When a substitutional gadolinium impurity at the yttrium site ($\mathrm{Gd_{Y}}$) in ZnIrY (#157) (1 of 9 replaced) is calculated with PET-OMat-S (machine-learned potential), the energy of substitution is 0.08 eV.
We ran BLYP on a substitutional bismuth impurity at the antimony site ($\mathrm{Bi_{Sb}}$) in Sc$_2$AsSb (#194) (1 of 8 replaced) (remark: doubtful: it includes the strain energy of another functional's geometry) and found that its energy of substitution is 0.61 eV.
We ran r2SCAN on Ir substituting for Zr in cubic BaZrO3 (Pm-3m) (1 in 8) and found that its energy of substitution is 9.05 eV.
We ran r2SCAN on a substitutional lithium impurity at the gold site ($\mathrm{Li_{Au}}$) (next to 10 Au and 2 Sn) in zeta′-SnAu$_5$ (1 of 20 replaced) and found that its energy of substitution is -1.40 eV.
We ran r2SCAN+D3(BJ) on a substitutional aluminum impurity at the tin site ($\mathrm{Al_{Sn}}$) (site 1 of 2) in SnGe$_4$ (#8) (1 of 6 replaced) (remark: doubtful: it includes the strain energy of another functional's geometry) and found that its energy of substitution is 0.06 eV.
When a substitutional selenium impurity at the tellurium site ($\mathrm{Se_{Te}}$) (site 5 of 5) in Cd$_4$MgTe$_5$ (#160) (1 of 20 replaced) is calculated with MACE-MPA-0 (machine-learned potential), the energy of substitution is -0.34 eV.
When Ge substituting for Sb in In2Ga2As3Sb (Fmm2) (1 in 4) is calculated with r2SCAN, the energy of substitution is 0.86 eV.
When Sb substituting for Si in MgCu2SiS4 (I-42m) (1 in 4) is calculated with r2SCAN+SOC (remark: doubtful: it includes the strain energy of another functional's geometry), the energy of substitution is 2.73 eV.
When V substituting for Ti (12-fold site) in TiW (R3) (1 in 16) is calculated with r2SCAN, the energy of substitution is 0.11 eV.
We ran optB86b-vdW on Ru substituting for In in CuAu-ordered CuInS2 (P-4m2) (1 in 8) (remark: doubtful: it includes the strain energy of another functional's geometry) and found that its energy of substitution is 2.18 eV.
When a substitutional scandium impurity at the copper site ($\mathrm{Sc_{Cu}}$) in Cu$_2$SrO$_3$ (#65) (1 of 12 replaced) is calculated with BEEF-vdW (remark: doubtful: it includes the strain energy of another functional's geometry), the energy of substitution is -5.78 eV.
When a substitutional ruthenium impurity at the cobalt site ($\mathrm{Ru_{Co}}$) (site 1 of 2) in Al$_2$PtCo$_2$IrMn$_2$ (#115) (1 of 8 replaced) is calculated with PET-OMat-S (machine-learned potential), the energy of substitution is -0.04 eV.